Calculated properties

- Al(CH<sub>3</sub>)<sub>3</sub>Cl* fragmentation step giving Al(CH<sub>3</sub>)<sub>2</sub>Cl* + CH<sub>3</sub>* on an Ru(0001) slab: harmonic transition-state theory on RPBE//rev-vdW-DF2 lg(k<sub>rev</sub>/s⁻¹) at 300 °C, site-normalised, unit coverages 12.1